DFT results

When Ag<sub>3</sub>Mn<sub>3</sub>VSe<sub>8</sub> (R-3m) is calculated with HLE17, the electronic density of states near the Fermi level (within about 0.4 eV) is 0.394 states/eV per atom, the spin polarization near the Fermi level is 89.84 % and the largest on-site spin moment is 4.116 μB.